* a-In-Zn-O (cation ratio In:Zn = 5:1), In atom (bonded to 5 O; to 6 O without the defect; 2.47 Å from the defect) at an O vacancy with one H 2.8 Å away (charge -1; as H on metal; the missing O was bonded to 2 In and 1 Zn; the metals nearest to the vacant site are In at 1.8 Å, Zn at 1.9 Å, In at 2.5 Å, Zn at 2.7 Å and In at 3.6 Å): r2SCAN meta-GGA (remark: not checked against measurements; a learned potential made the glass; it may ionize in a larger cell; metals trap two of the electrons, and in HSE06 such forms are almost never as stable as charge +1; without the cell's charged background, about 0.2 eV higher per unit of positive charge; with the core hole its sign may differ) In 1s XPS binding energy shift (initial-state approximation) referenced to the mean of all In sites in the defect-free film 0.18 eV, initial-state ΔBE(In 1s) vs. the same atom without the defect 0.64 eV
* amorphous In2O3, In atom (bonded to 5 O; 3.57 Å from the defect) at interstitial H (charge -1; as a hydroxyl; nearest metals In at 2.5 Å, In at 2.6 Å, In at 2.8 Å, In at 2.9 Å and In at 3.0 Å): r2SCAN meta-GGA (remark: not checked against measurements; a learned potential made the glass; it may ionize in a larger cell; metals trap two of the electrons, and in HSE06 such forms are almost never as stable as charge +1; includes a lasting rearrangement of the glass; without the cell's charged background, about 0.2 eV higher per unit of positive charge; with the core hole its sign may differ) In 1s XPS binding energy shift (initial-state approximation) referenced to the mean of all In sites in the defect-free film 0.25 eV, initial-state ΔBE(In 1s) vs. the same atom without the defect 0.07 eV
* a-In-Zn-O (cation ratio In:Zn = 1:1), In atom (bonded to 6 O; 3.89 Å from the defect) at interstitial H (charge +1; as a hydroxyl; nearest metals Zn at 2.5 Å, Zn at 2.5 Å, Zn at 2.5 Å, In at 2.7 Å and In at 2.8 Å): r2SCAN meta-GGA (remark: not checked against measurements; a learned potential made the glass; includes a lasting rearrangement of the glass; without the cell's charged background, about 0.2 eV higher per unit of positive charge; with the core hole its sign may differ) In 1s XPS binding energy shift (initial-state approximation) referenced to the mean of all In sites in the defect-free film -0.29 eV, initial-state ΔBE(In 1s) vs. the same atom without the defect -0.05 eV
* amorphous InGaZnO_x (In/Ga/Zn molar ratio 2/3/1), In atom (bonded to 6 O; 3.97 Å from the defect) at an O vacancy with one H 3.4 Å away (charge -1; as H on metal; the missing O was bonded to 2 In, 1 Ga and 1 Zn; the metals nearest to the vacant site are In at 1.5 Å, In at 1.8 Å, In at 2.6 Å, In at 2.8 Å and Ga at 3.4 Å): r2SCAN meta-GGA (remark: not checked against measurements; a learned potential made the glass; metals trap two of the electrons, and in HSE06 such forms are almost never as stable as charge +1; without the cell's charged background, about 0.2 eV higher per unit of positive charge; with the core hole its sign may differ) In 1s XPS binding energy shift (initial-state approximation) referenced to the mean of all In sites in the defect-free film -0.15 eV, initial-state ΔBE(In 1s) vs. the same atom without the defect 0.02 eV